Calculated properties

Formula; Case; Method; Remark; r(Ge-O) [Å]; r(Ge-Sb) [Å]; Ge–O bond length to the surface [Å]; Vertical position with respect to the top non-H surface atom prior to adsorption [Å]
hydroxylated α-cristobalite SiO2(101) (single silanols, 4.9 OH/nm²); "Ge atom (in C10H28GeO2SbSi2; bonded to 2 O and Sb, and to O of the surface) of the adsorbed product of the step O-Ge(OEt)3* + Sb(SiMe3)3 → O-Ge(OEt)2(Sb(SiMe3)2)* + SiMe3(OEt) (earlier: Ge(OEt)4 binds at O-H and loses OEt as EtOH), surface concentration Γ = 0.61 nm⁻²"; r2SCAN+rVV10; the product may have lower forms; 1.80; 2.60; 1.77; 1.7